Simulation summary

crystal	functional	remark	work of separation [J/m²]	work of adhesion (at most twice the metal's surface energy) [J/m²]	contact angle [degrees]
Pt(111) on ZnO(10−10) (wurtzite structure)	r²SCAN+rVV10	this method failed a lab check: a work of adhesion's change between two substrates	1.65	1.65	102